First-principles data

Ta5Ru6Cu (Immm), (001) slab, 19.7 Å thick by HSE06 => work function 4.9 eV
AgCu2Zn3 (P4/mmm), (110) slab, 8.0 Å thick by HSE06 => work function 4.4 eV
Ca4Pd2N (I4/mmm), (100) slab, 9.3 Å thick by rev-vdW-DF2 => work function 2.9 eV
Zr5NbC5 (C2/m), (100) surface, 14.7 Å film by r2SCAN+SOC => work function 3.3 eV
YZrGe, (100) film, about 8 Å thick (on the ordered crystal's own axes) by vdW-DF3-opt1 => work function 3.6 eV
ZrAuCu (P-6m2), (11-20) slab, 6.7 Å thick by HSE06 => work function 4.3 eV
Y6CuSe3S2 (C2/m), (010) slab, 5.9 Å thick by PBEsol => work function 3.0 eV
Ta8Ag (I4/mmm), (110) slab, 13.6 Å thick by WC => work function 4.4 eV
NbPt6Ni2, (100)-oriented slab, ~11 Å thick, indexed on the ordered crystal's axes, outermost Pt replaced by Au by PBEsol => work function 5.0 eV
CuFeSb, (100)-oriented slab, approximately 8 Å thick by PBEsol => work function 4.5 eV
YAlSi (I4_1md), (110) slab, 5.7 Å thick by HSE06 => work function 3.8 eV
LaAg2Zn2, (100)-oriented slab, ~8 Å thick, indexed on the ordered crystal's axes, outermost Ag replaced by Hg by r2SCAN => work function 3.7 eV
SmPt2Ge2 (P4/nmm), (100) surface, 4.3 Å film by PBEsol => work function 4.0 eV
HfZrBiSb, (11-20) film, about 10 Å thick, with Sn for the outermost Bi by HSE06 => work function 3.9 eV
Au3Cu (R-3m), (11-20) slab, 8.5 Å thick by WC => work function 4.7 eV
Sc5SeS5 (P-1), (010) surface, 16.4 Å film by HSE12s => work function 3.3 eV
Sr2Pd (I4/mcm), (100) slab, 14.9 Å thick by r2SCAN => work function 2.4 eV
eta-AuSn4 (Ccce), (001) slab, 13.0 Å thick by optB88-vdW => work function 4.3 eV
HfZrSSe3, neutral Se vacancy (site 1 of 3) in a sheet, 48-atom cell by r2SCAN+D3(BJ)-ATM => work function 4.9 eV
Mg4ScRh5 (P4/mmm), (110) slab, 6.6 Å thick by LDA => work function 4.2 eV
Au2Ag3 (Immm), (010) slab, 4.1 Å thick by PBEsol (remark: doubtful) => work function 4.9 eV
Zr4AlAs (P4/mcc), (101) slab, 8.4 Å thick by PBEsol => work function 3.6 eV
RuCo2Ni2 (C2/m), (100) slab, 7.2 Å thick by optPBE-vdW => work function 5.1 eV
Sc4Ru3Co (I4/mmm), (100) slab, 4.4 Å thick by r2SCAN => work function 3.6 eV